Computed values

PBEsol run on WFe [Cmmm] finished: density of states within about 0.4 eV of the Fermi energy = 0.840 states/eV per atom, maximum local spin moment = 1.881 μ_B
PBE+D3(BJ) run on MoVS4 [P-3m1], +0.5% uniaxial deformation along [1-100] finished: density of states within about 0.4 eV of the Fermi energy = 0.273 states/eV per atom, degree of spin polarisation around EF = -18.66 %, maximum local spin moment = 0.723 μ_B, strain energy = 0.206 meV per atom, uniaxial normal stress (compression negative) = 0.960 GPa
PBE run on Pd2As [Cmc21], +1.5% biaxial strain in the (001) plane, other dimensions held finished: density of states within about 0.4 eV of the Fermi energy = 0.394 states/eV per atom, strain energy = 4.732 meV per atom, mean in-plane stress (negative in compression) = 2.925 GPa
GFN1-xTB (tight binding) run on NbW3S7Se [Pm], -0.75% uniaxial strain along [010] finished: density of states within about 0.4 eV of the Fermi energy = 0.325 states/eV per atom, strain energy = 0.440 meV per atom, uniaxial normal stress (compression negative) = -1.268 GPa
PBEsol run on Zr5Mn5Si6 [P31m] finished: density of states within about 0.4 eV of the Fermi energy = 0.747 states/eV per atom, degree of spin polarisation around EF = -8.43 %, maximum local spin moment = 2.900 μ_B
PBE run on Ta3VC4 [P21/m] finished: density of states within about 0.4 eV of the Fermi energy = 0.379 states/eV per atom
LDA run on Sb3B5N8 [P3m1] finished: density of states within about 0.4 eV of the Fermi energy = 0.093 states/eV per atom
rev-vdW-DF2 run on Ni11Ge2Se4 [P4mm], -2.4% (001) biaxial strain finished: density of states within about 0.4 eV of the Fermi energy = 0.660 states/eV per atom, strain energy = 10.11 meV per atom, mean in-plane stress (negative in compression) = -5.076 GPa
PBE+D3 run on AuGaS2 [P-6m2] finished: density of states within about 0.4 eV of the Fermi energy = 0.440 states/eV per atom
PBEsol run on V2Hf2S7Se [P3m1] finished: density of states within about 0.4 eV of the Fermi energy = 0.390 states/eV per atom, degree of spin polarisation around EF = 67.51 %, maximum local spin moment = 1.391 μ_B
optB88-vdW run on CsW2N6 [Fd-3m] finished: density of states within about 0.4 eV of the Fermi energy = 1.020 states/eV per atom
PBE run on RhIrO4 [Pmn21], under uniaxial strain of +2.25% in the [100] direction, other dimensions fixed finished: density of states within about 0.4 eV of the Fermi energy = 0.522 states/eV per atom
r2SCAN run on HfMn3Fe3SiGe5 [P2], +0.8% (100) biaxial strain finished: density of states within about 0.4 eV of the Fermi energy = 0.489 states/eV per atom, degree of spin polarisation around EF = 5.11 %, maximum local spin moment = 2.761 μ_B
PBEsol run on WO2 (tungsten dioxide) [Pa-3], in the SnO2 lattice finished: density of states within about 0.4 eV of the Fermi energy = 1.113 states/eV per atom, arithmetic mean of the Voigt and Reuss shear moduli = 52.60 GPa, polycrystalline Young's modulus (Hill) = 145.4 GPa, C11 = 283.6 GPa, C12 = 165.9 GPa, C44 = 48.81 GPa
PBE run on ZnNiCo4S8 [F-43m] (remark: doubtful) finished: density of states within about 0.4 eV of the Fermi energy = 0.525 states/eV per atom
rVV10 run on NbMo2WSe8 [Pmm2], -1.5% (010) biaxial strain finished: density of states within about 0.4 eV of the Fermi energy = 0.380 states/eV per atom, strain energy = 5.931 meV per atom, mean in-plane stress (negative in compression) = -2.998 GPa
WC run on NbWO5 [Amm2] (remark: doubtful) finished: density of states within about 0.4 eV of the Fermi energy = 0.356 states/eV per atom
PBEsol run on W6AlSiC4 [P-6m2], in the Ti6AlSiC4 lattice finished: density of states within about 0.4 eV of the Fermi energy = 0.625 states/eV per atom
PBE run on MnSeTe [P21/c], +2.4% uniaxial deformation along [001] finished: density of states within about 0.4 eV of the Fermi energy = 0.637 states/eV per atom, degree of spin polarisation around EF = 11.37 %, maximum local spin moment = 3.438 μ_B
WC run on Mn5CdTe [P4/mmm] finished: density of states within about 0.4 eV of the Fermi energy = 0.867 states/eV per atom, maximum local spin moment = 3.006 μ_B
RPBE run on BaHf2W2S6 [P4/mmm] finished: density of states within about 0.4 eV of the Fermi energy = 0.282 states/eV per atom
PBEsol run on Mo6Cu7 [R-3m], +3% (0001) biaxial strain finished: density of states within about 0.4 eV of the Fermi energy = 0.832 states/eV per atom, strain energy = 27.26 meV per atom, mean in-plane stress (negative in compression) = 10.83 GPa
PBE+D3(BJ) run on Ba2AuGaBr8 [P4mm] (remark: doubtful) finished: density of states within about 0.4 eV of the Fermi energy = 0.160 states/eV per atom
PBE+D3(BJ) run on Hf2Mo2Se5Te3 [P3m1] finished: density of states within about 0.4 eV of the Fermi energy = 0.402 states/eV per atom
PBEsol run on Sc4PdGe8 [Pmm2], pressure: 5 GPa finished: density of states within about 0.4 eV of the Fermi energy = 0.369 states/eV per atom
PBEsol run on Ta3VW2N6 [Pmm2] finished: density of states within about 0.4 eV of the Fermi energy = 0.342 states/eV per atom
r2SCAN run on MoNb5CN5 [P3m1], pressure: 8 GPa finished: density of states within about 0.4 eV of the Fermi energy = 0.463 states/eV per atom
PBEsol run on Hf3NbO8 [I-42m] (remark: doubtful: the average over energy may be far from the value at the Fermi level itself, and can even change the other way) finished: density of states within about 0.4 eV of the Fermi energy = 0.340 states/eV per atom
PBEsol run on Ir4GeSi3 [Pmc21] (remark: doubtful) finished: density of states within about 0.4 eV of the Fermi energy = 0.401 states/eV per atom
PW91 run on Ti2NbMoAl12 [Pmmm], -1.5% (100) biaxial strain, out-of-plane dimension fixed finished: density of states within about 0.4 eV of the Fermi energy = 0.293 states/eV per atom
r2SCAN run on skutterudite EuRu4P12 (remark: doubtful) finished: density of states within about 0.4 eV of the Fermi energy = 0.312 states/eV per atom, degree of spin polarisation around EF = 29.75 %
r2SCAN run on In2GaTe2S2 [Pm], +2% uniaxial strain along [100] finished: density of states within about 0.4 eV of the Fermi energy = 0.245 states/eV per atom